First-principles data

## the transition state of the gas-phase ligand exchange NbCp(CO)4 + AlCl3 → NbCl(CO)4 + AlCpCl2, singlet path, step 1 of 2
ωB97X-D3(BJ) results
Nb-C distance (bond that the reaction breaks): 2.45 Å
Nb-C Mayer bond order (bond that the reaction breaks): 1.20
Al-Cl distance (bond that the reaction breaks): 2.15 Å
Al-Cl Mayer bond order (bond that the reaction breaks): 0.93
Nb-Cl distance (bond that the reaction forms): 3.04 Å
Nb-Cl Mayer bond order (bond that the reaction forms): 0.30

## reactant complex of the gas-phase ligand exchange NbH3Cp2 + Al(CH3)3 → NbH3(CH3)Cp + Al(CH3)2Cp, singlet state
ωB97X-D3(BJ) results
Nb-C distance (bond that the reaction breaks): 2.37 Å
Nb-C Mayer bond order (bond that the reaction breaks): 2.17
Al-C distance (bond that the reaction breaks): 1.98 Å
Al-C Mayer bond order (bond that the reaction breaks): 1.05
Nb-C distance (bond that the reaction forms): 4.00 Å
Nb-C Mayer bond order (bond that the reaction forms): 0.00